Formula & Space group & System & Theory & Remark & Result \\
\hline
H atom transfer from adsorbed CH$_3$NH to the Al-terminated RuAl(100) surface, leaving CH$_3$N* & - & - & RPBE//rev-vdW-DF2 & - & activation barrier from the adsorbed reactant 1.46 eV \\
t-phase HfO$_2$ (space group P42/nmc) with 12.5 cation% Y and 12.5 cation% Ta & - & fully relaxed Hf$_{24}$Y$_4$Ta$_4$O$_{64}$ supercell, one special quasi-random structure & r²SCAN & not checked against measurements & shortest edge of the pseudocubic cell 5.094 Å; middle edge of the pseudocubic cell 5.107 Å; longest edge of the pseudocubic cell 5.190 Å \\
gas-phase dissociative electron attachment e⁻ + Ni(MeCp) → Ni⁻ + MeCp & - & - & PBE0-D3(BJ)//ωB97X-D3(BJ) & not checked against measurements & thermochemical threshold energy at 0 K 1.54 eV \\
amorphous In-Ga-Zn-O (In:Ga:Zn = 5:1:3) & - & O atom (bonded to 4 In; 3.55 Å from the defect) at interstitial H (charge +1; as a hydroxyl; nearest metals Zn at 2.3 Å, In at 2.6 Å, In at 2.7 Å, In at 2.8 Å and In at 2.9 Å) & LAK on r2SCAN geometries & such values missed their lab check; a learned potential made the glass; the sign means little, as η is near 1 & quadrupole coupling C_Q of ¹⁷O 1.84 MHz \\
[CeCl2(OH)(H2O)5] in water & - & dodecahedral, doublet & ωB97M-V/SMD//B3LYP-D4 with no outer waters & - & lowest Wiberg bond order from Ce to Cl 0.37; highest Wiberg bond order from Ce to Cl 0.55; Wiberg bond order from Ce to hydroxide 0.82; lowest Wiberg bond order from Ce to water 0.24; highest Wiberg bond order from Ce to water 0.27 \\
bond-breaking step MoOI$_2$* → MoOI* + I* on oxygen-precovered molybdenum (110), 10.7 O nm⁻² & - & slab cell with a surface area of 1.12 nm² & RPBE//rev-vdW-DF2 & the layer rearranges into a higher form than its reference, and a lower one may exist; the layer has a lower arrangement that the search missed; the barrier may be too high, as the path starts above the reactants' lowest state; no saddle, and the path may rise further & energy of the proposed path's top above the separately adsorbed products 2.50 eV \\
an N dangling bond (backed by two Si and one Al) near the interface of Si3N4 on the polar faces of Al0.25Ga0.75N & - & 1.2 Å into the amorphous Si3N4 from interface 1, the metal face, (0001), of Al0.25Ga0.75N against Si3N4, total charge +1, reaction: N-H + H on an anion → bare N + H2 & r²SCAN & one path at one site in one model; an end point may not be fully relaxed; the end is hardly a minimum; a lower spin state wasn't relaxed; not checked against measurements & reaction energy (final less initial state) 4.17 eV \\
sixth transition state in the aqueous cleavage of the Si-N bond of Si(NH2)2F-NHSiH3 (a cluster model of silicon nitride) by water (helped by H2SO4) & - & 3 further explicit waters, etchant at 1 mol/L, its parts already together, associative path; at this point: Si-O breaks & ωB97M-V/SMD//B3LYP-D4 & - & Si-N Wiberg bond order (bond to the leaving group) 0.58; intrinsic atomic orbital charge on the central Si 1.86 e; intrinsic atomic orbital charge on the leaving N -0.96 e \\
stack of amorphous SiO2 on amorphous InGaZnO4 (model 2) & - & interface number 1 & HISS & one small model of the interface; the same calculation in HSE06 missed its lab check & valence band offset (VBM of amorphous InGaZnO4 less that of amorphous SiO2) 1.63 eV; conduction band offset (CBM of amorphous SiO2 less that of amorphous InGaZnO4) 3.36 eV \\
ZrB2 & P6/mmm & W migration by the interstitial mechanism & RPBE on r2SCAN geometries & not checked against measurements; may not be converged with the cell's size; a lower path may be missing & solution energy at the highest saddle (against bulk W) 14.44 eV \\
amorphous In-Ga-Zn oxide (In:Ga:Zn = 1:2:1) & - & Ga atom (bonded to 4 O; 3.54 Å from the defect) at an O vacancy holding one H (charge +1; as H on metal; the missing O was bonded to 3 Ga; nearest metals Ga at 1.7 Å, Ga at 2.7 Å, Zn at 3.2 Å, Ga at 3.3 Å and Zn at 3.5 Å) & HSE06 on r2SCAN geometries & such values missed their lab check; a learned potential made the glass & quadrupole coupling C_Q of ⁷¹Ga -22.8 MHz \\
aqueous species In(C$_7$H$_6$N$_2$)(H$_2$O)$_5$³⁺ & - & octahedral, singlet, ligand bound by 1 ring N, protonated at ring N; ligand, in any protonation state: benzimidazole & B3LYP-D4/C-PCM with 12 explicit outer waters & - & mean bond length from In to the ligand's ring N 2.189 Å; mean bond length from In to water 2.212 Å; number of hydrogen bonds donated to the outer waters 9; number of hydrogen bonds accepted from the outer waters 1 \\
amorphous In-Ga-Zn-O (In:Ga:Zn = 1:1:4) & - & In atom (neighbours O at 2.09, 2.11, 2.11, 2.16 and 2.22 Å; nearest metal Zn at 2.96 Å; 4.81 Å from the defect) at an O vacancy holding one H (charge 0; as H on metal; the missing O was bonded to 1 Ga and 2 Zn; nearest metals Ga at 1.8 Å, Zn at 1.9 Å, Zn at 2.1 Å, Zn at 3.2 Å and Zn at 3.2 Å) & LAK on r2SCAN geometries & a learned potential made the glass; this form is never the stable one in HSE06 & net s spin on the atom (in its PAW sphere) 0.002 electrons; net p spin on the atom (in its PAW sphere) 0.002 electrons; net d spin on the atom (in its PAW sphere) 0.001 electrons \\
w-ZnO with 12.5% In and 6.25% compensating vacancies on the cation sublattice & - & zero stress, one Zn$_{39}$In$_6$O$_{48}$ special quasirandom structure (SQS), single-domain & r²SCAN & not checked against measurements & piezoelectric constant e33 1.41 C/m²; piezoelectric constant e31 -0.44 C/m²; piezoelectric constant e15 -0.38 C/m²; piezoelectric constant e31,f of a clamped film -1.24 C/m² \\
cubic MgO (magnesia) & #225 & oxygen-site vacancy next to substitutional nitrogen on the oxygen site (V$_{\mathrm{O}}$–N$_{\mathrm{O}}$), lowest-energy configuration for each charge state & DD-r2SCAN & not checked against measurements & lowest principal value of the elastic dipole (positive if it expands the crystal) (charge +1, Fermi level at the valence band top) 5.7 eV; middle principal value of the elastic dipole (positive if it expands the crystal) (charge +1, Fermi level at the valence band top) 9.1 eV; highest principal value of the elastic dipole (positive if it expands the crystal) (charge +1, Fermi level at the valence band top) 9.7 eV \\
wurtzite ZnO & P63mc & As on O's site, charge +1, spin 1, about C1 symmetry, nucleus: O with 4 Zn at 1.93 to 2.00 Å, 3.26 Å from the atom with the most spin, mean of 3 alike & r2SCAN on HSE06 geometries & - & quadrupole coupling eQVzz/h of ¹⁷O -0.95 MHz; net spin on the atom (in its Voronoi cell) 0.060 electrons \\